| Compound | Symmetry | Case | Theory | Remark | Result |
|---|---|---|---|---|---|
| In2 Li1 Pd1 | Fm-3m | - | r2SCAN+rVV10 | - | volumetric mass density 8.23 g/cm3; E_compound − E_competing phases 2 meV per atom; energy of cohesion 3.36 eV per atom; density of states at the Fermi level 0.23 per eV per atom |
| Be5 Sb2 Te4 | I-4m2 | hydrogen at an interstitial site | the study of a defect (r2SCAN+rVV10, against HSE06's band edges) | - | defect formation energy E_f (E_F at midgap, most favorable chemical potentials) 1.87 eV |
| Hf2 Mn1 N5 Sc2 | C2/m | neutral nitrogen vacancy, at the N-rich extreme | r²SCAN | - | formation energy 3.49 eV |
| Cu1 O3 Ti1 (010) surface | Imm2 | - | r2SCAN+U | perhaps lowered by a distortion | surface energy σ 0.97 J m-2 |